First-principles data

Crystal, Space group, Method, Result, observed
Ni4PdAgIn6, P2/m, DFT-r2SCAN, theoretical density 8.486 g/cc; average distance from each atom to its closest neighbor 2.661 Å; lattice parameter a 5.332 Å; b lattice parameter 8.886 Å; unit-cell edge length c 5.363 Å; lattice angle β of the conventional cell 118.8 deg, -
PbZn7S7Se, P3m1, DFT-r2SCAN, theoretical density 4.725 g/cc; average distance from each atom to its closest neighbor 2.375 Å; lattice parameter a 3.846 Å; unit-cell edge length c 26.56 Å; ⟨d⟩ from the Pb site to its 4 NNs 2.877 Å, -
Ta3WSe8, R-3m, r2SCAN+rVV10, theoretical density 8.466 g/cc; average distance from each atom to its closest neighbor 2.575 Å; lattice parameter a 6.898 Å; unit-cell edge length c 19.40 Å; ⟨d⟩ from the Ta site to its 6 NNs 2.589 Å, "W0.25Ta0.75Se2 (alloy, CdCl2 type, R-3m): density = 8.79 g/cm³ (powder, X-ray density)"
MoNi2Ga, P4/mmm, DFT-r2SCAN, theoretical density 9.485 g/cc; average distance from each atom to its closest neighbor 2.522 Å; lattice parameter a 2.677 Å; unit-cell edge length c 6.914 Å; ⟨d⟩ from the Ga site to its 12 NNs 2.545 Å, -
Nb2Pt7, C2/m, DFT-r2SCAN, theoretical density 17.63 g/cc; average distance from each atom to its closest neighbor 2.593 Å; lattice parameter a 4.969 Å; b lattice parameter 9.320 Å; unit-cell edge length c 6.780 Å; lattice angle β of the conventional cell 111.5 deg, -
CaZn5Se6, C2/m, DFT-r2SCAN, theoretical density 5.680 g/cc; average distance from each atom to its closest neighbor 2.561 Å; lattice parameter a 6.681 Å; b lattice parameter 11.60 Å; unit-cell edge length c 6.685 Å; lattice angle β of the conventional cell 108.4 deg, -
V3NiN, Pm-3m, DFT-PBEsol, theoretical density 6.670 g/cc; average distance from each atom to its closest neighbor 2.073 Å; lattice parameter a 3.829 Å; ⟨d⟩ from the Ni site to its 12 NNs 2.708 Å, -
Zr2FeIr, P4/mmm, DFT-PBEsol, theoretical density 10.76 g/cc; average distance from each atom to its closest neighbor 2.784 Å; lattice parameter a 4.523 Å; unit-cell edge length c 3.248 Å; ⟨d⟩ from the Zr site to its 8 NNs 2.784 Å, -
IrAg2Cu2Al5, Cm, DFT-r2SCAN, theoretical density 7.185 g/cc; average distance from each atom to its closest neighbor 2.529 Å; lattice parameter a 12.57 Å; b lattice parameter 4.169 Å; unit-cell edge length c 7.047 Å; lattice angle β of the conventional cell 123.1 deg, -
Ga3NSb2, P3m1, DFT-r2SCAN, theoretical density 5.645 g/cc; average distance from each atom to its closest neighbor 2.314 Å; lattice parameter a 3.995 Å; unit-cell edge length c 19.86 Å; ⟨d⟩ from the Sb site to its 4 NNs 2.588 Å, -
Cd4SnSTe2Se2, C2/m, DFT-r2SCAN, theoretical density 6.608 g/cc; average distance from each atom to its closest neighbor 2.818 Å; lattice parameter a 13.08 Å; b lattice parameter 5.880 Å; unit-cell edge length c 9.300 Å; lattice angle β of the conventional cell 134.6 deg, -
HgZn5Te6, P3m1, DFT-r2SCAN, theoretical density 6.035 g/cc; average distance from each atom to its closest neighbor 2.658 Å; lattice parameter a 4.372 Å; unit-cell edge length c 21.49 Å; ⟨d⟩ from the Hg site to its 4 NNs 2.791 Å, -